First-principles data

r2SCAN+rVV10 run on hydroxylated wurtzite ZnO(0001) with a bridging OH density of 5.6 × 10¹⁴ cm⁻², O atom (in C4H13N2OSn; bonded to H and Sn, and to Zn of the surface; donating an H bond to O) of the adsorbed product of the step O-Sn(NMe2)3* + H2O → O-Sn(NMe2)2(OH)* + HNMe2 (earlier: Sn(NMe2)4 binds at O-H and loses NMe2 as HNMe2), coverage 0.92 × 10¹⁴ cm⁻² (remark: the slab has an unscreened polarization field; the product may have lower forms) finished: bond length O-H = 0.97 Å, bond length O-Sn = 2.18 Å, bond length O-Zn (to the surface) = 2.02 Å, hydrogen-bond length from H to its acceptor (donated to O) = 2.21 Å, height above the adsorbate-free surface's top heavy atom = 0.7 Å
r2SCAN+rVV10 run on hydroxylated α-Al2O3(0001), with 15.3 bridging OH per nm², O atom (in C4H10AlO4; bonded to H and O; accepting an H bond from O, donating an H bond to O) of the adsorbed product of the step O-AlMe(OiPr)* + O3 → O-AlMe(OCMe2-OOOH)* (earlier: AlMe2(OiPr) monomer binds at O-H and loses Me as CH4), coverage 0.73 per nm² (remark: the product may have lower forms) finished: bond length O-H = 0.98 Å, bond length O-O = 1.45 Å, hydrogen-bond length from H to its acceptor (accepted from O) = 1.99 Å, hydrogen-bond length from H to its acceptor (donated to O) = 1.96 Å, height above the adsorbate-free surface's top heavy atom = 2.7 Å